Computed values

V_O + 2 H near the a-SiO2/a-InGaZnO4 interface, 3.1 Å into the a-InGaZnO4 from interface 2; r2SCAN (remark: one site in one model; a lower structure may be missing; the passivant doesn't stay bonded at the defect; an unsure charge correction; not checked against measurements); interstitial-H binding energy (positive if bound) relative to 2 separate H_i 6.0 Å into amorphous InGaZnO4, Fermi energy at the a-InGaZnO4 VBM -0.58 eV; BE (positive if bound) vs. 2 separate interstitial H 6.0 Å into a-InGaZnO4, EF at the a-InGaZnO4 gap centre -0.58 eV